compound & case & functional & remark & result \\
\hline
hydroxylated wurtzite ZnO(0001), with 5.6 bridging OH per nm² & surface O atom (bonded to H and Zn; accepting an H bond from O; 0.2 Å above the adsorbate-free surface's top heavy atom) beside the adsorbed product of the step O-H* + ZrCl4 → O-ZrCl3* + HCl, coverage 0.92 per nm² & r²SCAN ΔSCF on r²SCAN+rVV10 geometries & its lab check passed, but had no case like this; the slab has an unscreened polarization field; the product may have lower forms & relaxation contribution to the O 1s chemical shift with respect to the substrate peak 1.09 eV \\
low quartz (SiO2) & C_Si-v_O associate, charge +2, atom: O with 1 C at 1.29 Å and 1 Si at 1.73 Å, 1.3 Å from the defect & r²SCAN ΔSCF & such values missed their lab check & ΔEB(O 1s) due to final-state effects (vs. the pristine host) -0.09 eV \\